Computed values

We ran r2SCAN meta-GGA on the Mo vacancy in C11b-MoSi2(112) (Si termination) (top atoms shifted to the lowest form found in the cut's own cell) (remark: not checked against measurements; its lowest form is Si vacancy plus Mo vacancy plus Si adatom; a lower path may exist; a lower form of the defect may exist; may depend on the cell's size; may not be converged with the cell's size; uses lower magnetic states in which it wasn't relaxed; this form of the face wouldn't be stable in equilibrium; an unusually large prefactor, for which the harmonic approximation is untested) and found that its hop-rate prefactor along [11-1] (Vineyard, harmonic approximation) is 3300 THz.